Simulation summary

According to r2SCAN, Mg3Zr2F14 (C2/m) has a formation energy of -3.9 eV/atom. According to r²SCAN+U, with Eu³⁺ and U = 5 eV, rubidium europium oxide (RbEuO2) (R-3m, no. 166) (U: 5, valence: 3) has a band gap with the 4f electrons by r2SCAN+U of 2.13 eV. At the HSE06 level, LAH (LiAlH4) (P3_121, no. 152) shows a computed band gap of 6.4 eV. According to HSEsol, vacancy-ordered double perovskite cesium hexaiodotellurate has a computed band gap of 1.8 eV. When it is measured, the optical gap is 1.59 eV (approximate, UV-visible diffuse reflectance).